r2SCAN+rVV10 gives alpha-iron disilicide a calculated energy gap of 0.0 eV. In the lab, FeSi2 (β, Cmce) shows a band gap of 0.85 eV (direct, approximate).

rMS-RPBEl predicts that a PtSbTe(001) slab (space group P213) (6.5 Å film) has a workfunction of 4.5 eV.

MS1 gives the (110) surface of MoAs2 (space group Cmc21) (9.3 Å film) (remark: doubtful: it includes the strain energy of another functional's geometry) a surface energy γ of 1.6 J/m2.

HSE06 predicts that an Ag5Sn(100) slab (space group Cmmm) (8.4 Å film) has a calculated energy gap of 0.0 eV.